Simulation summary

| crystal | space group | case | method | result |
|---|---|---|---|---|
| IrPt3Si4 | Pm, No. 6 | on the lattice of IrNi3Si4 | DFT-r2SCAN | density of states within about 0.2 eV of the Fermi level 0.181 states/eV per atom |
| PZT 50/50 | Amm2, No. 38 | - | DFT-r2SCAN | calculated band gap 2.6 eV |